DFT results

Zr4CoAg3 (P4/mmm) was studied in PBEsol, where its net spin moment equals 0.10 μB/atom.
Co4Cu5 (I4/mmm) was studied in PBEsol, where its net spin moment equals 0.70 μB/atom.